Simulation summary

## Sr₂InSbO₆ (P2₁/c, monoclinic)
r²SCAN results
avg. Bader vol. (Sr): 16.1 Å^3
avg. Bader vol. (In): 11.1 Å^3
avg. Bader vol. (Sb): 8.7 Å^3
avg. Bader vol. (O): 13.6 Å^3

## Lu₂NiTiO₆ (R3̄, rhombohedral)
r2SCAN+U results
maximum integrated spin magnetization within an atomic sphere: 1.70 μ_B

## Ca₂LaAu₆ (P6/mmm, hexagonal)
r²SCAN results
5d-projected electron count per La site in the occupied bands: 2.2
lanthanum 5d band centre (filled states only, Fermi level at zero): -3.04 eV
4f-projected electron count per La site in the occupied bands: 0.2
lanthanum 4f band centre (filled states only, Fermi level at zero): -2.55 eV
5d-projected electron count per Au site in the occupied bands: 9.8
gold 5d band centre (filled states only, Fermi level at zero): -4.58 eV

## UTiCl₆ (C2/m, monoclinic)
r2SCAN+U+rVV10 results
hole effective mass along [101]: 0.57 m_0

## Hf₂MoFe₃ (R3̄m, rhombohedral)
r²SCAN results
ρλ along the worst axis: 22.0 ×10⁻¹⁶ Ω m²

## Cs₃La₂NpTe₆ (C2/m, monoclinic)
r2SCAN+rVV10 results
electron effective mass m*: 0.55 m_0

## Mn₂PdI₆ (P3̄1m, trigonal)
r2SCAN+U+rVV10 results
formation energy per atom: -0.62 eV per atom

## Cr₃P (Pm3̄n, cubic)
r²SCAN results
lightness in the CIE L*a*b* color space: 83
CIE 1976 a* coordinate: -1
color parameter b*: -2
CIELAB chroma: 2